With rev-vdW-DF2//r2SCAN+rVV10, we obtain for the etch step (*O)3GeF + H2O(g) → (*O)2GeF(OH) + *OH (H2O breaking the Ge-O back bond; Ge in place of the reacting Si atom) on low-cristobalite SiO$_2$(101) carrying 4.9 single silanol (≡Si–OH) sites per nm² (computational cell spanning 1.63 nm² in the surface plane) (remark: r2SCAN+rVV10 missed its lab check on barriers; a higher saddle may lie on the way) an activation barrier (from the adsorbed state) of 1.28 eV, a transition-state energy (relative to the separated reactants) of 0.62 eV and a reverse barrier of 0.65 eV.